Simulation summary

CaIrO3-type sodium magnesium fluoride | r²SCAN+U, scaled to measurement | Eem(Mn²⁺) from r²SCAN+U: 1.96 eV
Mg2HgCdS4 (I-42m) | r²SCAN+U, scaled to measurement | Eem(Mn²⁺) from r²SCAN+U: 2.14 eV
schafarzikite-type zinc antimonite | r²SCAN+U, scaled to measurement | Eem(Mn²⁺) from r²SCAN+U: 1.66 eV
schafarzikite-type MgSb2O4 | r²SCAN+U, scaled to measurement | Eem(Mn²⁺) from r²SCAN+U: 1.66 eV
barium magnesium tantalate (Ba3MgTa2O9) (P-3m1) | r²SCAN+U, scaled to measurement | Eem(Mn²⁺) from r²SCAN+U: 1.77 eV
Ca3In2Cl8 (R-3m) | r²SCAN+U, scaled to measurement | Eem(Mn²⁺) from r²SCAN+U: 1.98 eV